{"formula": "SbO2F", "sg": "P2_1/c, monoclinic", "xc": "r²SCAN", "density [g/cm³]": 5.73, "energy above competing phases [meV/atom]": -17, "cohesive energy [eV/atom]": 4.00}
{"formula": "antiperovskite Co3CuN", "case": "(111) slab", "xc": "r²SCAN", "surface energy [J/m2]": 1.99}
{"formula": "pyrite-type NiSe2", "xc": "r2SCAN+rVV10", "formation energy [eV/atom]": -0.35, "observed": "formation enthalpy -108.78 kJ/mol"}
{"formula": "CaNF", "sg": "P-3m1, trigonal", "xc": "r²SCAN", "density [g/cm³]": 2.64, "energy above competing phases [meV/atom]": 155, "cohesive energy [eV/atom]": 4.87, "states at Fermi level [per eV per atom]": 0.59}
{"formula": "K2MnO4", "sg": "Pnma, orthorhombic", "xc": "r2SCAN+U", "density [g/cm³]": 2.86, "energy above competing phases [meV/atom]": -6, "observed": "density 2.8 g/cm³ (296 K)"}
{"formula": "YNi2C2", "sg": "Pm, monoclinic", "xc": "r²SCAN", "remark": "the magnetic order is undecided", "magnetic moment [μB/atom]": 0.07}
{"formula": "Bi2SiS5", "sg": "P-1, triclinic", "xc": "r2SCAN+rVV10", "formation energy [eV/atom]": -0.50}
{"formula": "YFe8Co4", "sg": "I4/mmm", "xc": "r²SCAN", "volume [Å³/atom]": 12.9}
{"formula": "CuInAsO5", "sg": "P4_2/m, tetragonal", "xc": "r2SCAN+rVV10", "computed band gap [eV]": 0.65}
{"formula": "MnFe2F8", "sg": "Cmmm, orthorhombic", "xc": "HSE06", "magnetic moment [μB/atom]": 0.00}
{"formula": "CrVO4", "sg": "P2/c, monoclinic", "xc": "r2SCAN+U", "formation energy [eV/atom]": -2.32}
{"formula": "pyrochlore Ca2Ru2O7", "case": "(111) slab", "xc": "r²SCAN", "remark": "may be polar", "surface energy [J/m2]": 1.21}